Computed values

Compound  Space group  expt.  Functional  Remark  Result
triclinic O7 Si2 V2  P-1, No. 2  -  r2SCAN+U  -  mean electron effective mass 26.00 electron masses
orthorhombic calcium bismuth titanate  Cmc2_1, No. 36  band gap 3.36 eV  DFT-HSE06  -  calculated least direct gap 4.04 eV; calculated band gap with spin-orbit coupling 3.56 eV; calculated least direct gap with spin-orbit coupling 3.66 eV
monoclinic Br2 Cl1 N1 Y2  C2/m, No. 12  -  r2SCAN+rVV10  -  electron mass (along b) 0.83 m_e; electron mass (at 16° from a) 1.3 m_e; electron mass (at 16° from the normal to the ab plane) 3.0 m_e
monoclinic Ag1 Bi1 F6 Rb2  P2_1/c, No. 14  -  r2SCAN+SOC  -  valence spin splitting 0.00 meV; valence spin splitting coefficient α 0.00 eV Å; conduction spin splitting 0.00 meV; conduction spin splitting coefficient α 0.00 eV Å
Y2CrTiO6  P21/c  -  r2SCAN+U  -  mean Bader charge (Y) 2.23 e; mean Bader charge (Cr) 1.85 e; mean Bader charge (Ti) 2.03 e; mean Bader charge (O) -1.39 e
cubic Ba2 Ca6 Rh1  Fm-3m, No. 225  -  DFT-r2SCAN  -  mean interband ε2 from 800 to 2500 nm 24
monoclinic Fe1 Se1 Te1  P2/m, No. 10  -  DFT-r2SCAN  -  elastic constant (C46) 8.2 GPa
monoclinic Ba1 Ca1 Ga1 Ge1 N1  P2_1/m, No. 11  -  DFT-r2SCAN  -  reflectance (450 nm) 40 %; reflectance (550 nm) 40 %; reflectance (633 nm) 36 %; reflectance (650 nm) 36 %
monoclinic B2 Cd1 O5 Sr1  C2/c, No. 15  -  DFT-r2SCAN  -  r2SCAN gap without the coupling 3.99 eV
Ca2Ag3Zn4In  P-4m2  -  DFT-r2SCAN  -  states at the Fermi level per eV per atom of its element (Ca 3d) 0.64; states at the Fermi level per eV per atom of its element (Ag 4d) 0.045; states at the Fermi level per eV per atom of its element (Zn 3d) 0.007; states at the Fermi level per eV per atom of its element (In 5s) 0.064; states at the Fermi level per eV per atom of its element (In 5p) 0.79
orthorhombic Nd2 Te5  Cmcm, No. 63  -  r2SCAN+rVV10  -  colour CIELAB (L*) 63; colour CIELAB (a*) 22; colour CIELAB (b*) -2; colour CIELAB (C*) 22
orthorhombic Au1 Pt2 Ti1  Pmmn, No. 59  -  DFT-r2SCAN  -  resistivity times mean free path along worst axis 29.0 ×10⁻¹⁶ Ω m²
rhombohedral Th1 Y2  R-3m, No. 166  -  DFT-r2SCAN  -  states at the Fermi level 1.12 per eV per atom
trigonal Cr4 Te8 V1  P-3m1, No. 164  -  r2SCAN+rVV10  -  site moments (V) 2.00 μB
tetragonal Al5 Co4 Zn1  P4/mmm, No. 123  -  DFT-r2SCAN  -  mean Bader basin volume (Co) 18.5 Å³; mean Bader basin volume (Zn) 17.3 Å³; mean Bader basin volume (Al) 5.9 Å³
monoclinic F5 K1 Na1 Y1  C2/c, No. 15  -  DFT-r2SCAN  -  mean electron effective mass 0.64 electron masses
orthorhombic Al4 Ca1 La1 Rh2  Amm2, No. 38  -  DFT-r2SCAN  metallic, and in good metals electrons carry most of the heat  bulk over shear modulus 1.80; longitudinal sound speed 4.99 km/s; transverse sound speed 2.82 km/s; mean sound speed 3.13 km/s; Debye temperature 343 K; minimum lattice thermal conductivity 0.80 W/(m K)
monoclinic Bi3 Pt2 Sn1  Pm, No. 6  -  r2SCAN+rVV10  -  interband ε2 (0.5 eV) 44; interband ε2 (0.75 eV) 35; interband ε2 (1 eV) 33; interband ε2 (1.25 eV) 33; interband ε2 (1.5 eV) 33; interband ε2 (2 eV) 29
RuIrGa2  P4/mmm  -  DFT-r2SCAN  -  plasma frequency 6.52 eV; rms Fermi velocity 9.40 ×10⁵ m/s; resistivity times mean free path 11.0 ×10⁻¹⁶ Ω m²; lowest plasma frequency 6.47 eV; highest plasma frequency 6.54 eV; resistivity times mean free path along best axis 10.7 ×10⁻¹⁶ Ω m²
monoclinic Er1 N6 Tm1 W2  C2/c, No. 15  -  r2SCAN shifted to the HSE06 gap  -  refractive index at 589 nm (at 26° from a) 2.65; refractive index at 589 nm (along b) 2.68; refractive index at 589 nm (at 47° from c) 2.74
monoclinic C8H2Br4S2  C2/c, No. 15  -  r2SCAN+rVV10 shifted to the HSE06 gap  -  onset of direct absorption at 1 per μm 3.44 eV; calculated onset above band gap 0.15 eV; onset of direct absorption at 10 per μm 3.46 eV; direct absorption at 589 nm 0.00 per μm; efficiency of an ideal solar cell 0.5 μm thick by direct absorption 1.4 %
rhombohedral Er1 K1 Te2  R-3m, No. 166  -  r2SCAN+rVV10 shifted to the HSE06 gap  -  refractive index at long wavelengths 2.47; electronic permittivity 6.13; refractive index at 589 nm 2.73; birefringence at long wavelengths 0.163; birefringence at 589 nm 0.277; onset of direct absorption at 1 per μm 3.08 eV
monoclinic As2 P3 Se1 Y6  C2/m, No. 12  -  DFT-r2SCAN  -  colour CIELAB (L*) 64; colour CIELAB (a*) 0.00; colour CIELAB (b*) -1; colour CIELAB (C*) 1
trigonal Ca1 Ir1 O6 Pt1  P-31c, No. 163  -  r2SCAN shifted to the HSE06 gap  -  refractive index at 589 nm (across c) 3.51; refractive index at 589 nm (along c) 2.09
trigonal Ba1 Bi4 Mg5  P-3m1, No. 164  -  r2SCAN+rVV10  -  hole mass (in the ab plane) 0.85 m_e; hole mass (along c) 0.14 m_e
ThS3  P21/m  -  r2SCAN+rVV10  -  hole density of states mass 4.2 m_e; effective density of valence states at 300 K 2.2e+20 per cm³; distance to the next valence band 0.05 eV
SrPb2Br6  R-3m  -  r2SCAN+SOC  -  r2SCAN gap with the coupling 2.35 eV
rhombohedral TlCmTe2  R-3m, No. 166  -  r2SCAN+rVV10  -  hole mass (in the ab plane) 0.37 m_e; hole mass (along c) 0.22 m_e
Zr2Fe3Cu  P63/mmc  -  DFT-r2SCAN  -  unscreened plasma energy of free electrons 2.23 eV; least unscreened plasma energy over polarisations 2.13 eV; lowest plasmon 16.57 eV; plasmonic quality −ε1/ε2 at 633 nm 0.14; sunlight absorbed by an opaque piece 37 %; daylight through a 10 nm film 17 %
tetragonal Au4 Ga3 La2 Pd1  P-4m2, No. 115  -  DFT-r2SCAN  -  reflectance (450 nm) 48 %; reflectance (550 nm) 55 %; reflectance (633 nm) 56 %; reflectance (650 nm) 58 %
cubic Cr1 Fe1 Nb2  Fm-3m, No. 225  -  DFT-r2SCAN  -  states at the Fermi level per eV per atom of its element (Nb 4d) 0.33; states at the Fermi level per eV per atom of its element (Cr 3d) 0.56; states at the Fermi level per eV per atom of its element (Fe 3d) 0.49
Zr2Ga  P-62m  -  DFT-r2SCAN  -  states at the Fermi level 0.67 per eV per atom